Simulation summary

With rev-vdW-DF2, we obtain for Ti(HF)NF3 adsorbed on the N/Ti-terminated TiN(100) surface (remark: some starts fell apart, so it may be short-lived) an intra-adsorbate Ti–N bond length of 1.74 Å.